Computed values

According to DFT (LDA), Br2ClNa3 (space group P-3m1) (pressure: 0.5 GPa) has an εs of 5.7.
According to DFT-PBEsol, Be5CdS5Se (space group P3m1) has an εs of 8.1.
According to DFT-PBEsol, LaNiSb (space group F-43m) (remark: doubtful) has an εs of 24.3.
According to DFT-PBEsol, CdI4Li2 (space group P-42m) (+1.2% biaxial strain parallel to (001)) has an εs of 5.9.
According to DFT (r2SCAN), CdCsMg2O4Rb (space group Cm) has an εs of 12.5.
According to DFT (r2SCAN), Cd2P4SiSn (space group I-4) (-1.2% biaxial strain parallel to (110)) has an εs of 12.7.
According to DFT (r2SCAN), ZnCdSSe (space group Cm) (+1% biaxial strain in the (001) plane, other dimensions held) has an εs of 9.6.
At the DFT-PBEsol level, Cd2MgTe6Zn3 (space group P1) (remark: doubtful) shows an εs of 11.0.
At the r2SCAN+D3(BJ)-ATM level, NaPdO6Br (space group P312) shows an εs of 8.9.
At the DFT-PBEsol level, BeCdO2 (space group Pmn21) (remark: doubtful) shows an εs of 12.4.
At the DFT (r2SCAN) level, FrHgLiS2 (space group I-4m2) (+0.75% shear deformation between [110] and [001]) shows an εs of 13.3.
At the DFT-PBEsol level, BeK2P2Rb2 (space group R3m) (remark: doubtful) shows an εs of 8.7.
At the r2SCAN+D3(BJ)-ATM level, HgLiNaSe4Si (space group I-4) shows an εs of 11.3.
According to DFT (r2SCAN), As2Au3CsRb2 (space group R-3m) has an εs of 11.6.
According to PBEsol+U, Co4P4SSe3 (space group R3) has an εs of 22.9.
According to DFT-PBEsol, LiNOZr (space group Pmmn) has an εs of 35.8.
At the DFT-PBEsol level, Al2PoS4 (space group I4/m) shows an εs of 12.4.
According to DFT-PBEsol, CdSc2Se4 (space group P-42m) (at the lattice parameters of CdGa2Se4) has an εs of 11.1.
At the r2SCAN+D3(BJ) level, sodium tetrahydridogallate (space group Cmcm) shows an εs of 6.2.
At the DFT-PBEsol level, indium orthotantalate (space group C2/m) (+1.5% [010] uniaxial strain) shows an εs of 17.2.
At the DFT-PBEsol level, CdB2O4 (space group Cccm) shows an εs of 11.2.
At the DFT-PBEsol level, CdMgSe2TeZn (space group C2) (remark: doubtful) shows an εs of 10.0.
At the DFT-PBEsol level, Se2TlY (space group P63/mmc) (-1% biaxial strain parallel to (0001)) shows an εs of 21.9.
At the DFT-PBEsol level, Mg4SSeTe2 (space group P3m1) shows an εs of 8.0.
Measurements on Ba2V2O7 (P-1) find a static permittivity of 7 (ceramic, at microwave frequency). At the DFT (r2SCAN) level, barium divanadate (space group C2/m) shows an εs of 9.5.
According to DFT-PBEsol, Na2SbScTe4 (space group P2/m) (remark: doubtful) has an εs of 27.6.
At the DFT (r2SCAN) level, CsLuScF7 (space group Amm2) shows an εs of 8.5.
As measured, Ca3Al2O6 (Pa-3) has a static permittivity of 14.5 (ceramic, microwave frequency, sintered at 1425 C). At the r2SCAN+D3(BJ) level, C3A (space group I4/mmm) shows an εs of 14.9.
At the DFT-PBEsol level, CdMgO3Zn (space group P-3m1) (-3% [0001] uniaxial strain) (remark: doubtful) shows an εs of 18.0.
According to DFT (r2SCAN), KO2Sc (space group P63/mmc) (at the lattice parameters of KLuO2) has an εs of 31.1.
According to DFT-PBEsol, K4Ba4As3P (space group P-43m) (remark: doubtful) has an εs of 10.6.
Experiment gives Bi2O3 (P21/c) at ambient pressure a static permittivity of 18.2 (298 K, at 2 MHz). At the DFT-PBEsol level, bismite (bismuth sesquioxide) (pressure: 5 GPa) shows an εs of 32.5.